Calculated properties

RPBE gives a germanium dangling bond back-bonded to three germanium atoms near the interface of GeO2 with Ge(001) (0.9 Å into the Ge from interface 1, total charge 0, reaction: Ge• + H2O → Ge-OH + H) (remark: one path at one site in one model; the bonds that change differ from those named; the released atom ends up bonded, not free; may include a change elsewhere in the stack; not checked against measurements) an ETS − E(DB⁰) − E(H2O, gas) of 2.11 eV and an energy of the final state with respect to the neutral dangling bond plus free H2O of 1.84 eV.

LC-ωPBE predicts that Ge dangling bond with two Ge and one O back bonds near the Ge(001)/HfO2 interface (0.4 Å into the Ge from interface 2, the lower (001) face of Ge against HfO2, total charge 0, reaction: Ge• + H2O → Ge-OH + H) (remark: one path at one site in one model; the released atom ends up bonded, not free; may include a change elsewhere in the stack; more than one step, with one saddle converged; not checked against measurements) has an ETS − E(DB⁰) − E(H2O, gas) of 0.88 eV.

HISS gives an undercoordinated Si atom with three O neighbours near the interface in model 4 of SiO2 on Si(001) (3.3 Å into the amorphous SiO2 from interface 1, total charge 0, reaction: Si• + H2O → Si-OH + H) (remark: one path at one site in one model; the bonds that change differ from those named; a higher saddle may be missing; only one step of a longer route, starting from an intermediate; not checked against measurements) an ETS − E(DB⁰) − E(H2O, gas) of 0.34 eV.

HISS predicts that an In dangling bond (backed by two As and one O) near the interface of Al2O3 on In-terminated InAs(001) (0.7 Å into the InAs from interface 2, the lower cation-terminated (001) face of InAs against Al2O3, total charge 0, reaction: In• + H2O → In-OH + H) (remark: one path at one site in one model; the released atom ends up bonded, not free; an end point may not be fully relaxed; not checked against measurements) has an ETS − E(DB⁰) − E(H2O, gas) of 1.91 eV.